DFT results

At the r²SCAN+rVV10 level, an isolated slab with 6 metal-atom layers built from bulk ferroelectric Pca21 HfO2 in the (010) orientation (polar axis c, 2×1 cell, bare, doped with 1 Al for Hf and 1 interstitial H per 53 Å² cell, dopants in the second cation layer at the face with the higher vacuum level before doping) (remark: not checked against measurements) shows a mean effective coordination number of Al of 5.8, a mean bond length of Al of 1.901 Å, a mean Bader charge of Al of 2.52 e, a shortest distance from Al to H of 2.41 Å and a mean change in the bond vectors far from the dopants of 0.10 Å.